Calculated properties

HfPd2O6 (space group #162) by MS2 → formation enthalpy -1.61 eV atom⁻¹
Tl2MnF6 (space group #164) by DFT-LDA → hole effective mass (harmonic mean over directions) 1.494 m0, maximum spin magnetic moment on a single atom 2.607 μ_B
Hf3Nb3Ir2 (space group Pmm2) by HISS → mean density of states in a window of roughly ±0.2 eV centred on E_F 0.447 states/eV per atom
α-Ti, +1% biaxial strain parallel to (11-20), zero out-of-plane strain by r2SCAN meta-GGA → average nearest-neighbor distance ⟨d_NN⟩ 2.892 Å, minimum first-shell coordination distance d_min of Ti 2.892 Å, maximum distance from Ti to its first-shell neighbors 2.957 Å
Cu3AsS4 (space group P-43m), -2.4% biaxial strain in the (001) plane by DFT-LDA → mean density of states in a window of roughly ±0.2 eV centred on E_F 0.300 states/eV per atom
NbPt (space group #166) by DFT (PBEsol) (remark: without LO-TO splitting) → highest optical phonon frequency at Γ 181 cm^-1
Ti2ZrS2Se4 (space group #156) by HSE06+D3(BJ) → theoretical lowest direct bandgap 1.292 eV
Pb2MgSe3 (space group Immm) by HSE06 hybrid DFT → theoretical band-gap energy 1.06 eV
TaVP2O10 (space group #99), at a pressure of 2 GPa by HSE06 hybrid DFT → unit-cell parameter a 6.258 Å, c-axis length 4.100 Å, ρ_calc 4.694 g/cc, average nearest-neighbor distance ⟨d_NN⟩ 1.563 Å, minimum first-shell coordination distance d_min of O 1.511 Å, maximum distance from O to its first-shell neighbors 1.789 Å
Cu2HgSnTe4 (space group #39) by HSE06 hybrid DFT → energy relative to the ordered I-42m structure 10.73 meV per atom
YSc4GaN6 (space group P2/m), +4.5% uniaxial strain along [100] by r2SCAN meta-GGA → V/N 12.1 Å3/atom
SnS2 (space group #227), at a pressure of 2 GPa by MN15-L → hole effective mass (harmonic mean over directions) 0.819 m0
V4CoNi3Si4 (space group Pmm2) by SevenNet-0 (machine-learned potential) → V/N 13.7 Å3/atom
Y4FeZn3 (space group #123) by HSE06 hybrid DFT (remark: doubtful: the cell isn't fully relaxed) → mean density of states in a window of roughly ±0.2 eV centred on E_F 0.594 states/eV per atom, near-E_F spin polarization -4.23 %, maximum spin magnetic moment on a single atom 2.858 μ_B
MgPb3S3Se (space group #160), (0001) in-plane biaxial strain of +3% by r2SCAN meta-GGA → V/N 25.8 Å3/atom
Mg4PtPdGe2 (space group #187) by r2SCAN meta-GGA → formation enthalpy -0.53 eV atom⁻¹